DFT results

* interstitial H in amorphous InGaZnO4 of low density (5.24 g/cm³), mean over samples: HSE06 (relaxed in HSE06) (remark: a learned potential made the glass; the activation energy is too high, to judge by measurements) long-range migration barrier from the deepest site (charge +1) 1.34 eV
* an O vacancy in amorphous Ga-Zn oxide (Ga:Zn = 1:2), mean over samples: DFT (r2SCAN) (remark: a learned potential made the glass; not checked against measurements) long-range migration barrier from the deepest site (charge +2) 1.47 eV
* oxygen vacancy (V_O) in amorphous indium gallium zinc oxide with In:Ga:Zn = 1:1:2, 162-atom cell, configuration 1: HSE06 (relaxed in HSE06) (remark: a learned potential made the glass; not checked against measurements; corrected for the glass's own relaxation) long-range migration barrier from the deepest site (charge +2) 1.36 eV
* an O vacancy in amorphous In-Ga-Zn oxide (In:Ga:Zn = 4:2:3), 168-atom sample no. 1: DD-PBE0 (remark: a learned potential made the glass; not checked against measurements) long-range migration barrier from the deepest site (charge +2) 1.70 eV
* interstitial hydrogen in amorphous gallium zinc oxide (Ga:Zn = 2:1), averaged across samples: DD-PBE0 (remark: a learned potential made the glass; the activation energy is too high, to judge by measurements) long-range migration barrier from the deepest site (charge +1) 1.38 eV